{"formula": "the gas-phase protolysis RhCl(PF3)2 + HCOOH → Rh(HCOO)(PF3)2 + HCl", "xc": "PBE0-D3(BJ)//ωB97X-D3(BJ)", "remark": "the same calculation in ωB97M-V missed its lab check on activation energies; the saddle lies below the separated products", "enthalpy of activation at 298 K (singlet pathway, from separated reactants) [kJ mol⁻¹]": -32.6}
{"formula": "metathesis reaction SiHCl3 + AlI3 → SiCl3I + AlHI2 in the gas phase", "xc": "PW6B95-D3(BJ)//ωB97X-D3(BJ)", "remark": "not checked against measurements", "enthalpy of activation at 298 K (singlet pathway, from separated reactants) [kJ mol⁻¹]": 77.6}
{"formula": "gas-phase reaction Pb(OtBu)2 → Pb(OH)(OtBu) + Me2C=CH2", "xc": "ωB97M-V//PBE0-D3(BJ)", "remark": "not checked against measurements", "enthalpy of activation at 298 K (one step) [kJ mol⁻¹]": 243.2, "Gibbs free energy of activation at 298 K and 1 bar (one step) [kJ mol⁻¹]": 241, "Gibbs free energy of activation at 500 K and 1 bar (one step) [kJ mol⁻¹]": 239, "Gibbs free energy of activation at 700 K and 1 bar (one step) [kJ mol⁻¹]": 238}
{"formula": "the gas-phase abstraction Ir(EtCp)(chd) + OH → Ir(cyclo[C(CH2CH2)CHCHCHCH])(chd) + H2O", "case": "chd: 1,3-cyclohexadiene", "xc": "r2SCAN-D4//ωB97X-D3(BJ)", "remark": "the same calculation in ωB97M-V missed its lab check on activation energies", "enthalpy of the doublet transition state relative to the separated reactants at 298 K [kJ mol⁻¹]": -34.9}
{"formula": "the gas-phase reaction Ni(EtCp)2 + NH3 → Ni(EtCp)(NH2) + EtCpH", "xc": "ωB97M-V//PBE0-D3(BJ)", "remark": "not checked against measurements; the barrier from the reactants' complex may be much higher", "enthalpy of activation at 298 K (one step, relative to separated reactants) [kJ mol⁻¹]": 128.0, "Δ‡G (one step, 298 K, 1 bar, from separated reactants) [kJ mol⁻¹]": 173, "Δ‡G (one step, 500 K, 1 bar, from separated reactants) [kJ mol⁻¹]": 204, "Δ‡G (one step, 700 K, 1 bar, from separated reactants) [kJ mol⁻¹]": 236}
{"formula": "GeCl4 + Si2H6 → GeCl3SiH3 + SiH3Cl (silylation, gas phase)", "xc": "PBE0-D3(BJ)//ωB97X-D3(BJ)", "remark": "not checked against measurements", "enthalpy of activation at 298 K (singlet pathway, from separated reactants) [kJ mol⁻¹]": 201.0}
{"formula": "the gas-phase ligand exchange Ru(acac)2(CO)2 + Si2H6 → RuH(acac)(CO)2 + CH3C(O)CHC(CH3)OSiH2SiH3", "case": "acac: acetylacetonate", "xc": "PBE0-D3(BJ)//ωB97X-D3(BJ)", "remark": "not checked against measurements; part of the path wasn't followed, so the barrier may be higher", "enthalpy of activation at 298 K (singlet pathway, from separated reactants) [kJ mol⁻¹]": 98.4}
{"formula": "gas-phase reaction SiI4 + H2S → SiI3(SH) + HI", "xc": "PBE0-D3(BJ)", "remark": "not checked against measurements; the barrier from the reactants' complex may be much higher", "enthalpy of activation at 298 K (one step, relative to separated reactants) [kJ mol⁻¹]": 114.3, "single-step activation entropy from isolated reactants at T = 298 K, p = 1 bar [J/(mol K)]": -134}
{"formula": "the gas-phase reaction Ru(C2H5)Cp(CO)2 + cyclo[NHSiH2NHSiH2] → Ru(cyclo[NSiH2NHSiH2])Cp(CO)2 + C2H6", "case": "second reactant: a molecular model of a silazane ring of two Si; surface modeled: silicon nitride", "xc": "ωB97M-V//ωB97X-D3(BJ)", "remark": "not checked against measurements; a structure keeps a stray imaginary mode", "enthalpy of activation at 298 K (singlet pathway, from separated reactants) [kJ mol⁻¹]": 226.3}
{"formula": "gas-phase reaction Mo(CH2CHCH2)4 → Mo(CH2CHCH2)2(CH2CHCH) + CH3CHCH2", "xc": "r2SCAN+rVV10//PBE0-D3(BJ)", "remark": "the same calculation in ωB97M-V missed its lab check on main-group barriers", "activation enthalpy at 298 K (one step) [kJ mol⁻¹]": 220.4}
{"formula": "the gas-phase reaction Zr(MeCp)2Me(OMe) + HF → Zr(MeCp)MeF(OMe) + MeCpH", "xc": "PBE0-D3(BJ)", "remark": "not checked against measurements; the barrier from the reactants' complex may be much higher", "enthalpy of activation at 298 K (one step, relative to separated reactants) [kJ mol⁻¹]": 44.4, "single-step activation entropy from isolated reactants at T = 298 K, p = 1 bar [J/(mol K)]": -139}
{"formula": "gas-phase reaction RuCp2 + Si(NH2)4 → Ru(NHSi(NH2)3)Cp + CpH", "case": "second reactant: a molecular model of an amino group; surface modeled: silicon nitride", "xc": "PW6B95-D3(BJ)//ωB97X-D3(BJ)", "remark": "not checked against measurements; the saddle lies below the separated products; another of the model's groups binds in the highest saddle, which may lie too low", "enthalpy of activation at 298 K (singlet pathway, from separated reactants) [kJ mol⁻¹]": 198.7}
{"formula": "homogeneous gas-phase protolytic reaction between TaCl5 and CH3OH producing Ta(CH3O)Cl4 and HCl", "xc": "ωB97M-V//ωB97X-D3(BJ)", "remark": "this method missed its lab check on activation energies", "enthalpy of activation at 298 K (singlet pathway, from separated reactants) [kJ mol⁻¹]": -13.9}
{"formula": "gas-phase reaction SiI3N(CH3)2 → CH3NCH2 + SiHI3", "xc": "r2SCAN-D4//PBE0-D3(BJ)", "remark": "the same calculation in ωB97M-V missed its lab check on main-group barriers", "activation enthalpy at 298 K (one step) [kJ mol⁻¹]": 276.3}
{"formula": "gas-phase reaction Be(NEt2)2 → Be(NHEt)(NEt2) + C2H4", "xc": "CCSD(T)//PBE0-D3(BJ)", "remark": "not checked against measurements", "enthalpy of activation at 298 K (one step) [kJ mol⁻¹]": 287.6}
{"formula": "gas-phase reaction SiI3OC(CH3)(CHC(CH3)(O)) → CH3CCC(CH3)O + SiI3OH", "xc": "ωB97M-V//PBE0-D3(BJ)", "remark": "this method missed its lab check on main-group barriers", "activation enthalpy at 298 K (one step) [kJ mol⁻¹]": 309.9}
{"formula": "the gas-phase reaction TiI4 + H2S → TiI3(SH) + HI", "xc": "ωB97M(2)//PBE0-D3(BJ)", "remark": "not checked against measurements; the barrier from the reactants' complex may be much higher", "enthalpy of activation at 298 K (one step, relative to separated reactants) [kJ mol⁻¹]": 98.3}
{"formula": "abstraction reaction Zn(C2H5)2 + H → Zn(C2H4)(C2H5) + H2 in the gas phase", "xc": "ωB97M-V//ωB97X-D3(BJ)", "remark": "this method missed its lab check on activation energies", "enthalpy of the doublet transition state relative to the separated reactants at 298 K [kJ mol⁻¹]": 23.6}
{"formula": "gas-phase reaction Al(CH3)3 + Si(OH)2(OSiH3)2 → Al(OSi(OH)(OSiH3)2)(CH3)2 + CH4", "case": "second reactant: a molecular model of a geminal silanol; surface modeled: silica", "xc": "ωB97M-V//ωB97X-D3(BJ)", "remark": "not checked against measurements", "enthalpy of activation at 298 K (singlet pathway, from separated reactants) [kJ mol⁻¹]": -28.6}
{"formula": "the gas-phase reaction As(OEt)3 + HF → AsF(OEt)2 + EtOH", "xc": "r2SCAN-D4//PBE0-D3(BJ)", "remark": "not checked against measurements; the barrier from the reactants' complex may be much higher", "enthalpy of activation at 298 K (one step, relative to separated reactants) [kJ mol⁻¹]": 30.9}
{"formula": "gas-phase reaction AsH2(iBu) → AsH + isobutane", "xc": "ωB97M-V//PBE0-D3(BJ)", "remark": "not checked against measurements; the products need a change of spin", "enthalpy of activation at 298 K (one step) [kJ mol⁻¹]": 195.7, "Gibbs free energy of activation at 298 K and 1 bar (one step) [kJ mol⁻¹]": 196, "Gibbs free energy of activation at 500 K and 1 bar (one step) [kJ mol⁻¹]": 197, "Gibbs free energy of activation at 700 K and 1 bar (one step) [kJ mol⁻¹]": 198}
{"formula": "gas-phase reaction Sc(OiPr)3 → ScH(OiPr)2 + Me2CO", "xc": "ωB97M-V//PBE0-D3(BJ)", "remark": "not checked against measurements; the saddle lies below the separated products; a lower saddle may have been missed", "enthalpy of activation at 298 K (one step) [kJ mol⁻¹]": 115.9, "Gibbs free energy of activation at 298 K and 1 bar (one step) [kJ mol⁻¹]": 122, "Gibbs free energy of activation at 500 K and 1 bar (one step) [kJ mol⁻¹]": 127, "Gibbs free energy of activation at 700 K and 1 bar (one step) [kJ mol⁻¹]": 130}
{"formula": "gas-phase reaction GeMe3(tBu) → GeHMe3 + Me2C=CH2", "xc": "r2SCAN-D4//PBE0-D3(BJ)", "remark": "not checked against measurements", "enthalpy of activation at 298 K (one step) [kJ mol⁻¹]": 375.5}
{"formula": "gas-phase reaction La(OMe)3 + NH3 → La(NH2)(OMe)2 + MeOH", "xc": "CCSD(T)//ωB97M-V", "remark": "not checked against measurements; the saddle lies below the separated products; the reactants first form a complex; the barrier from the reactants' complex may be much higher", "enthalpy of activation at 298 K (one step, relative to separated reactants) [kJ mol⁻¹]": -12.2}